Calculated properties

In3MgZr5 [P63/mcm, #193], temperature: 1600, phases: both by DFT (r2SCAN) -> volume of the crystal at 1600 K, by ab initio dynamics 23.55 Å³ per atom
BiSb3Se6 [P21/m] by r2SCAN+rVV10 -> bulk modulus 30 GPa